Calculated properties

Within r²SCAN+rVV10, C₁₄N₂H₆SeS (space group P1) is found to have a me* of 0.44 m0. Mo₃Si₅C₈ (space group R3m) was studied in MACE-MPA-0 (machine-learned potential), where its Voigt–Reuss–Hill shear modulus equals 99.55 GPa, its E_VRH equals 252.0 GPa, its C11 equals 326.5 GPa, its C12 equals 90.04 GPa, its C13 equals 110.5 GPa and its C33 equals 339.9 GPa.